First-principles data

[PBEsol on r2SCAN geometries] Pd2Si (palladium silicide) in P-62m, No. 189, Co(Pd) center, most favorable crystallographically distinct site, rich conditions limited only by the pure elements or spontaneous vacancies, no other intermetallics or compounds included (remark: not checked against measurements): Co impurity formation energy in the Pd-rich limit, referenced to bulk Co = 0.73 eV, Co impurity formation energy in the Si-rich limit, referenced to bulk Co = -0.42 eV
[DFT-r2SCAN] GaP (gallium phosphide) in F-43m, No. 216, struck P lattice atom, 14.3 eV transferred to an atom coordinated to 4 Ga, single event, 144 atoms per cell, 0 K, initial momentum along [0.75 0.4 1], 54° off the direction to a bonded atom, P lying 3.6 Å downrange at a lateral offset of 1.3 Å (remark: not checked against measurements): stored energy of the relaxed damage = 3.68 eV